Simulation summary

Task: estimate the GGA-PBEsol result for ordered Sr0.5Ca0.5AgP (space group No. 164).
Answer: formation enthalpy -0.8 eV per atom

Task: estimate the HSE result for MoWCoNi (space group P4/nmm) (1 + 1 superlattice) (remark: doubtful: it includes the strain energy of another functional's geometry).
Answer: formation enthalpy 0.1 eV per atom

Task: estimate the GGA-PBEsol result for ordered Zr1.5Ti1.5Sn (space group No. 164) ((2,2) superlattice).
Answer: formation enthalpy -0.4 eV per atom

Task: estimate the r2SCAN+D3(BJ) result for LiCaCl3 (space group No. 161) (remark: doubtful: it includes the strain energy of another functional's geometry).
Answer: formation enthalpy -2.5 eV per atom

Task: estimate the r2SCAN-L result for Ti4SnSb (space group No. 164) ((2,2) superlattice) (remark: doubtful: it includes the strain energy of another functional's geometry).
Answer: formation enthalpy -0.3 eV per atom

Task: estimate the OFR2 result for W2CoIr (space group No. 51) ((2,2) superlattice) (remark: doubtful: it includes the strain energy of another functional's geometry).
Answer: formation enthalpy -0.1 eV per atom

Task: estimate the DFT-LDA result for Hf2OsIn3 (space group No. 194) (remark: doubtful: it includes the strain energy of another functional's geometry).
Answer: formation enthalpy 0.0 eV per atom

Q: What does r2SCAN+rVV10 give for Cs2NiRhS4 (space group No. 10) ((1,1) superlattice) (remark: doubtful: it includes the strain energy of another functional's geometry)?
A: The formation enthalpy is -0.8 eV per atom.